Q: What does ωB97M-V/SMD//B3LYP-D4 give for the second transition state in the aqueous cleavage of the Si-C bond of Si(OSiH3)2(OH)-CH3 (a cluster model of a low-k organosilicate) by OH⁻ with N(CH3)4⁺ (3 further explicit waters, etchant at 1 mol/L, its parts already together, associative path; at this point: Si-C breaks and H transfer)?
A: The Si-C Wiberg bond order (bond to the leaving group) is 0.20, the intrinsic atomic orbital charge on the central Si is 1.87 e and the intrinsic atomic orbital charge on the leaving C is -1.05 e.

Q: What does ωB97M-V/SMD//B3LYP-D4 give for the first transition state in the aqueous cleavage of the Si-C bond of Si(OH)3-CH2Si(OH)3 (a cluster model of SiC or SiCO) by acid hydrolysis with H3O⁺ (3 further explicit waters, etchant at 1 mol/L, dissociative path; at this point: H transfer)?
A: The Si-C Wiberg bond order (bond to the leaving group) is 0.55, the intrinsic atomic orbital charge on the central Si is 1.92 e and the intrinsic atomic orbital charge on the leaving C is -1.19 e.

Task: estimate the ωB97M-V/SMD//B3LYP-D4 result for the second transition state in the aqueous cleavage of the Si-C bond of Si(OH)2-CH2 in the ring Si(OH)2CH2(SiH2CH2) (a cluster model of SiC or SiCO) by F⁻ (3 further explicit waters, etchant at 1 mol/L, associative path; at this point: Si-C breaks and H transfer).
Answer: Si-C Wiberg bond order (bond to the leaving group) 0.21, intrinsic atomic orbital charge on the central Si 1.81 e and intrinsic atomic orbital charge on the leaving C -1.24 e